Formula, Space group, System, Functional, Remark, Result
RhZn13, "C2/m, no. 12", "r²SCAN geometry, cell setting with c < b < a", DFT-HSE06, -, ρ0λ from the directionally averaged conductivity in the constant-mean-free-path approximation 16.0 ×10⁻¹⁶ Ω m²
"Ge(100)-(2×1), with one Cl on each dimer atom", -, "etch step (*Ge)2(*GeCl)GeCl + H(g) → (*Ge)2GeHCl + *GeCl• (H• breaking the Ge-Ge dimer bond), 1.28 nm² cell", rev-vdW-DF2//r²SCAN+rVV10, not checked against measurements, reaction energy ΔEr from the isolated reactants to the product -1.56 eV
Zn at the Cu/TiN coincidence phase boundary with (111) planes facing each other and Ti-terminated TiN, -, "one solute per 0.66 nm² of interface, lattice-matched at 4:3 surface cells with a 30° twist, mismatch strain of -2.4% and -2.4% taken up by TiN", DFT-r2SCAN, "not checked against measurements; an idealized interface, with no sites tried inside the TiN", "lowest segregation energy, referenced to a substitutional site in bulk Cu (negative values favour segregation) -0.08 eV"
gas-phase dissociative electron attachment e⁻ + AlMe2(nPr) → AlMe2 + nPr⁻, -, -, ωB97M-V//ωB97X-D3(BJ), not checked against measurements, thermochemical onset at 0 K 3.49 eV